At the transition-state theory on r2SCAN+rVV10 level, the etch step (*Si)(*SiH)SiCl2 → the surface without it + SiCl2(g) (SiCl2 leaving; once the site has reacted with 1 HCl) on H-terminated Si(110) (one H per surface Si atom) (1.25 nm² cell) (remark: this method missed its lab check on barriers) shows a log10 of the first-order rate constant (s⁻¹) for crossing the reaction barrier at 25 °C of -13.2, a log10 of the first-order rate constant (s⁻¹) for crossing the reaction barrier at 250 °C of -1.5 and a log10 of the first-order rate constant (s⁻¹) for crossing the reaction barrier at 600 °C of 4.7.